Mg2NbN3 [C2/m] | DFT (r2SCAN) | ΔHf -1.22 eV atom⁻¹